Computed values

## IrCuAl2 (space group Cmme, No. 67), neutral missing Al atom (V_Al) (12-fold site), 32-atom host supercell, chemical potentials taken from the elemental phases
r²SCAN results
E_f: 2.31 eV

## Ti2CGe MAX phase (space group P63/mmc), neutral Ge vacancy, 32-atom cell, from the pure elements
GGA-PBEsol results
remark: doubtful
E_f: 2.61 eV

## Si3CGe2 (space group P3m1, No. 156), neutral missing Si atom (V_Si) (next to 4 Ge), 24-atom host supercell, chemical potentials taken from the elemental phases
PET-OMat-S (machine-learned potential) results
E_f: 1.33 eV

## BN (space group Fmm2, No. 42), neutral H interstitial defect (H_i), N-rich limit, 24-atom supercell
LDA results
remark: doubtful: it includes the strain energy of another functional's geometry
E_f: 2.69 eV

## M'-YTaO4, neutral missing Y atom (V_Y), 24-atom host supercell, chemical potentials taken from the elemental phases
r²SCAN results
E_f: 15.55 eV

## TiTaNbC3 (space group I4mm), neutral Ti vacancy, 30-atom cell, from the pure elements
r²SCAN results
E_f: 5.85 eV

## CoGa2O4 (space group Fd-3m), neutral Ga vacancy, 28-atom cell, from the pure elements
GGA-PBE results
remark: doubtful
E_f: 4.66 eV

## GeSi2C2Sn (space group P3m1, No. 156), neutral missing Ge atom (V_Ge) (site 2 of 2), 48-atom host supercell, chemical potentials taken from the elemental phases
PET-OMat-S (machine-learned potential) results
E_f: -0.44 eV